We ran PBEsol on HSE06 geometries on Sb on N's site in wurtzite GaN (P63mc) (charge +1, spin 1/2, about C1 symmetry, nucleus: Ga with 3 N at 1.89 to 1.91 Å and 1 Sb at 2.48 Å, 2.48 Å from the atom with the most spin) and found that its ⁶⁹Ga nuclear quadrupole coupling eQV_zz/h is 46.7 MHz and its net unpaired spin inside the atomic Voronoi polyhedron is 0.092 electrons.